A freestanding sheet of HfTiSe<sub>3</sub>Te (#6) (layer count 1) was studied in r2SCAN+D3(BJ), where its density of states within about 0.2 eV of the Fermi level equals 0.227 states/eV per atom. Cs<sub>4</sub>SSe (#166) was studied in HISS, where its computed widest gap near the Fermi level equals 3.049 eV and its computed gap between filled and empty levels equals 3.049 eV. Within HISS, the (10-11) Ta<sub>5</sub>Nb<sub>2</sub>Ni<sub>6</sub> surface (#166) (4.2 Å thick) (remark: doubtful: it includes the strain energy of another functional's geometry) is found to have a surface energy of 2.9 J/m2. A freestanding sheet of LuSbI<sub>6</sub> (#5) (3 ML) was studied in r2SCAN+D4, where its ionization potential equals 6.3 eV. A freestanding sheet of Bi<sub>2</sub>O<sub>2</sub>BrI (#99) (2 ML) was studied in HSE06+D3(BJ) (remark: doubtful), where its ionization potential equals 7.1 eV. Within PET-OMat-S (machine-learned potential), the (10-10) surface of MnHfSb2 (P-3m1) (3.4 Å film) is found to have a surface energy of 0.9 J/m2. Within PET-OMat-S (machine-learned potential), MgCd<sub>2</sub>Sc<sub>3</sub>Ta<sub>3</sub> (#42) is found to have a volume of 21 Å³/atom. Within SevenNet-l3i5 (machine-learned potential), the (11-20) FeCoPt surface (#187) (6.1 Å thick) is found to have a surface energy of 2.5 J/m2. Within BEEF-vdW, Cu<sub>Pt</sub> in HfPtNi<sub>4</sub> (#216) (sublattice concentration 1/4) is found to have a density of states within about 0.4 eV of the Fermi level of 1.126 states/eV per atom. Heusler Rh<sub>2</sub>CuSn (#225) was studied in HSE06 hybrid DFT, where its density of states within about 0.4 eV of the Fermi level equals 0.277 states/eV per atom. Zn<sub>Sc</sub> in NaCl-type ScS (Zn doping level: 12.5%) was studied in HSE06 hybrid DFT, where its density of states within about 0.4 eV of the Fermi level equals 0.497 states/eV per atom. InGa<sub>3</sub>P<sub>2</sub>As<sub>2</sub> (#156) was studied in B3PW91, where its computed widest gap near the Fermi level equals 1.719 eV and its computed gap between filled and empty levels equals 1.719 eV. Bi<sub>Ge</sub> in a sheet of Ge<sub>2</sub>AlTaO<sub>6</sub> (sublattice concentration 1/6) was studied in r2SCAN meta-GGA, where its substitution energy equals 2.1 eV. A (100) thin film of TiPd<sub>2</sub>Sn (t<sub>film</sub> ≈ 8 Å, surface ∥ parent {110}_tet, Rh replacing the outermost Pd) was studied in HISS (remark: doubtful), where its work function equals 4.1 eV. Within HSE06 hybrid DFT, Sr<sub>La</sub> in La<sub>2</sub>FeZnO<sub>6</sub> (#148) (sublattice concentration 1/8) (remark: doubtful: it includes the strain energy of another functional's geometry) is found to have a substitution energy of 2.3 eV. TiS<sub>5</sub> (#63) was studied in HSE06+D3(BJ), where its formation energy equals -0.8 eV/atom. Ta6NbWC4N4 (Fmm2) was studied in HSE06 hybrid DFT (remark: doubtful: it includes the strain energy of another functional's geometry), where its formation energy equals -0.7 eV/atom. Within DFT (PBEsol), the (010) Pb<sub>3</sub>Sn<sub>2</sub>S<sub>2</sub>Te<sub>3</sub> surface (#8) (6.5 Å thick) is found to have an electron affinity of 4.0 eV. Within r2SCAN meta-GGA, Zr<sub>2</sub>Si<sub>2</sub>TeSe (#99) is found to have a shear modulus (Hill average) of 41.97 GPa, a Young's modulus (Hill average) of 96.51 GPa, an elastic constant C11 of 209.8 GPa, an elastic constant C12 of 41.27 GPa, an elastic constant C13 of 26.57 GPa and an elastic constant C33 of 22.03 GPa. Pb<sub>In</sub> (9-fold site) in AgIn<sub>5</sub> (#140) (sublattice concentration 1/20) was studied in DFT-LDA, where its density of states within about 0.4 eV of the Fermi level equals 0.429 states/eV per atom. Within r2SCAN meta-GGA, a neutral Pu vacancy in PuRh3 (Pm-3m) (32-atom cell) is found to have a density of states within about 0.4 eV of the Fermi level of 0.978 states/eV per atom, a spin polarisation near the Fermi level of 21.32 %, a net spin moment of the cell of 25.43 μB and a largest spin moment on one atom of 4.222 μB. Within HISS, Bi substituting for Zn in Mg2ZnS2Se (Cmc21) (1 in 8) is found to have a computed widest gap near the Fermi level of 1.575 eV, a computed gap between filled and empty levels of 1.379 eV, a net spin moment of the cell of 1 μB and a largest spin moment on one atom of 0.326 μB. Within PET-OMat-S (machine-learned potential), the (110) AgSn surface (#87) (15.0 Å thick) is found to have a surface energy of 0.4 J/m2. Within HSE06 hybrid DFT, a (100) thin film of Sc<sub>5</sub>SiSe<sub>4</sub> (~9 Å slab cut parallel to the {310} planes of the cubic parent structure) is found to have a computed band gap of 0.0 eV.